Crystal, Symmetry, Functional, Net moment [μB/atom]
intermetallic ScMgAu2, P4/mmm, r²SCAN, 0.0
intermetallic HfRhBi, Pnma, r2SCAN+rVV10, 0.0
A15 W3Si, Pm-3n, r²SCAN, 0.0
magnesium nickel manganese oxide (Mg3Ni2Mn3O8), R-3m, r2SCAN+U, 0.3